DyCdGa (P-62m) was studied in r2SCAN, where its average Bader volume of Dy equals 18.5 Å3, its average Bader volume of Cd equals 22.9 Å3 and its average Bader volume of Ga equals 23.9 Å3.
Within r2SCAN+rVV10 shifted to the HSE06 gap, AgGdBaTe2Se (Cmcm, No. 63) is found to have a refractive index n along [100] at λ = 589 nm of 3.07, a refractive index n_b at 589 nm of 3.14 and a RI at 589 nm (along c) of 3.09.
Sc4Pt2Ga5 (P2/m) was studied in r2SCAN, where its elastic modulus c44 equals 59.8 GPa, its elastic modulus c55 equals 46.6 GPa, its elastic modulus c66 equals 52.3 GPa, its elastic modulus c15 equals -9.5 GPa, its elastic modulus c25 equals 0.2 GPa and its elastic modulus c35 equals 4.4 GPa.
Within r2SCAN+rVV10, C22H19NOSe (P1, No. 1) is found to have an enthalpy of formation of 0.0 eV/atom.
Within r2SCAN, Ta12P7 (P-6) is found to have an elastic modulus c11 of 355 GPa, an elastic modulus c12 of 167 GPa, an elastic modulus c13 of 165 GPa, an elastic modulus c33 of 390 GPa and an elastic modulus c44 of 149 GPa.
NiCoSb (P4/nmm, No. 129) was studied in r2SCAN, where its electric field gradient (EFG) V_zz at nickel nuclei equals 2.82 ×10²¹ V/m², its EFG asymmetry (Ni) equals 0.09, its Ni quadrupolar coupling constant C_Q (absolute value) equals 11.0 MHz, its max. NQR freq. (Ni) equals 5.53 MHz, its electric field gradient (EFG) V_zz at cobalt nuclei equals -1.26 ×10²¹ V/m² and its EFG asymmetry (Co) equals 0.05.
Within r2SCAN+rVV10, the 119Sn Mössbauer resonance in Sn5PbBr12 (C2/m, No. 12) is found to have a mean IS (vs. CaSnO3 or SnO2) of 4.27 mm/s.
Within r2SCAN, Y2Ni3IrGa4 (P-4m2) is found to have a real dielectric function ε_1(633 nm) of -5.6 and an ε″(633 nm) of 17.
SnAu2Ag8 (C2/m, No. 12) was studied in r2SCAN, where its R at λ = 450 nm equals 66 %, its R at λ = 550 nm equals 79 %, its R at λ = 633 nm equals 83 % and its R at λ = 650 nm equals 84 %.
Zn4AuPtLa2 (Amm2, No. 38) was studied in r2SCAN, where its R at λ = 450 nm equals 52 %, its R at λ = 550 nm equals 56 %, its R at λ = 633 nm equals 54 % and its R at λ = 650 nm equals 54 %.
Within r2SCAN+rVV10, Na2PbI4 (Cmmm) is found to have an enthalpy of formation of -1.2 eV/atom.
Within r2SCAN, BaPd2SnP (P4/nmm) is found to have a real dielectric function ε_1(633 nm) of -7.5 and an ε″(633 nm) of 11.
Within r2SCAN, In4AuCa (Pmma, No. 51) is found to have an unscreened plasma energy of the conduction electrons of 4.93 eV, a minimum Drude plasma frequency over polarization directions of 4.51 eV, a lowest plasmon frequency of 11.00 eV, a localised surface plasmon Q factor (−ε_1/ε_2) for 633 nm light of 0.56, a solar absorptivity of the opaque material of 25 % and a fraction of daylight transmitted by a 10-nm-thick film of 17 %.
C2H5F6N2Sb (P2_1/c, No. 14) was studied in r2SCAN+rVV10, where its distance to the convex hull equals 142 meV atom⁻¹, its cohesive energy E_c equals 4.08 eV/atom, its ρ_calc equals 2.87 g/cm3 and its formation energy E_f calculated with spin–orbit coupling (SOC) equals -1.272 eV/atom.
Within r2SCAN+rVV10, InK3Cl6 (P2_1/c, No. 14) is found to have an In–Cl nearest-neighbor distance of 2.48 Å and a K–Cl nearest-neighbor distance of 2.98 Å.
Within r2SCAN, Zn2Ag2Y3 (C2/m, No. 12) is found to have an enthalpy of formation of -0.3 eV/atom.
Within r2SCAN, InV4GeN2 (P-6m2, No. 187) is found to have a modulus of rigidity of 75.7 GPa, an elastic modulus (E) of 191 GPa, a negative ratio of transverse to axial strain of 0.26, a ρ_calc of 6.84 g/cm3, a bulk modulus (K) of 134 GPa and a universal anisotropy index A^U of 0.19.
Within r2SCAN, Zn4Au3Cu4 (Immm, No. 71) is found to have a density of states at the Fermi energy including spin-orbit interaction of 0.25 per eV per atom.
Within r2SCAN+U, Ra3CoNb2O9 (P-3m1) is found to have a volume of 14 Å³ per atom.
C7H7CeN2O8 (P-1, No. 2) was studied in r2SCAN+rVV10, where its intralayer electron effective mass equals 9.8 m₀, its DOS effective mass m_d* of the conduction band equals 7.2 m₀, its conduction-band effective DOS at 300 K equals 4.8e+20 cm⁻³, its spacing of the two lowest conduction bands in the spin channel of the CBM equals 0.09 eV, its energy separation to the opposite-spin conduction band minimum equals 0.01 eV and its valence band DOS mass equals 16 m₀.
IrRhO4 (Cmmm, No. 65) was studied in r2SCAN, where its elastic modulus c11 equals 537 GPa, its elastic modulus c12 equals 67.8 GPa, its elastic modulus c13 equals 194 GPa, its elastic modulus c22 equals 483 GPa, its elastic modulus c23 equals 196 GPa and its elastic modulus c33 equals 603 GPa.
C6H7N2NaO6 (P-1, No. 2) was studied in r2SCAN+rVV10, where its elastic modulus c11 equals 45.4 GPa, its elastic modulus c12 equals 14.4 GPa, its elastic modulus c13 equals 20.8 GPa, its elastic modulus c22 equals 32.2 GPa, its elastic modulus c23 equals 19.7 GPa and its elastic modulus c33 equals 48.1 GPa.
Within r2SCAN, Ga3Zn4CuLa2 (P-4m2, No. 115) is found to have an interband imaginary permittivity ε″ at 3 eV of 13 and an interband imaginary permittivity ε″ at 5 eV of 8.4.
CrMg6S8 (Fm-3m, No. 225) was studied in r2SCAN + spin-orbit coupling, where its magnetic polarization J (spin only) equals 0.10 T.